First-principles data

Calculations on ordered Zr$_{0.2}$Ti$_{0.8}$ in I4/m, No. 87 with MS-B86bl yield a density of states N(E) averaged over approximately E$_{F}$ ± 0.2 eV of 1.410 states/eV per atom.

With HSE, we obtain for the (110) surface of HfVAu4 in P4/mmm (7.4 Å film) (remark: doubtful) a vacuum work function of 4.5 eV.

Calculations on the (10$\bar{1}$0) Sc$_{6}$PtTe$_{2}$ surface in P$\bar{6}$2m, No. 189 (film 6.7 angstroms in thickness) with PET-MAD-S 1.6 (machine-learned potential) yield a surface energy γ of 0.9 J/m^2.

Calculations on the (100) GaAl$_{4}$P$_{2}$As$_{3}$ surface in Imm2, No. 44 (film 4.0 angstroms in thickness) with r²SCAN yield an ionization potential of 5.9 eV.